| formula | space group | method | remark | hole mass (harmonic mean over directions) [m_e] |
|---|---|---|---|---|
| triclinic SnGeSi<sub>2</sub>O<sub>8</sub> | #1 | DFT-PBEsol | doubtful | 5.714 |